transition-state theory on rev-vdW-DF2//r²SCAN+rVV10 predicts that the reaction MoF6 → MoF5* + F* on wurtzite CoO(0001) with 5.7 bridging OH per nm² (a model of native cobalt oxide) (1.40 nm² supercell, gas pressure 10 Pa) (remark: this method missed its lab check on sticking probabilities; a higher saddle may lie on the way; a lower path may exist; a structure isn't fully relaxed; includes a rearrangement of the surface; other bonds change too; the saddle may be that of another motion; this method nearly closes the oxide's gap) has a log10 of the net rate per site in s⁻¹, ignoring competing reactions (150 °C) of 1.0, a log10 of the net rate per site in s⁻¹, ignoring competing reactions (250 °C) of 1.1, a log10 of the net rate per site in s⁻¹, ignoring competing reactions (350 °C) of 1.2 and a log10 of the net rate per site in s⁻¹, ignoring competing reactions (450 °C) of 1.2.
PBEsol gives interstitial H at the Σ3 (112)[1-10] symmetric tilt grain boundary in fluorite CoSi2 (areal solute density 1/1.04 nm⁻²) (remark: not checked against measurements) a segregation energy from an interstitial site in bulk CoSi2 (negative if bound) (most stable site) of -0.44 eV.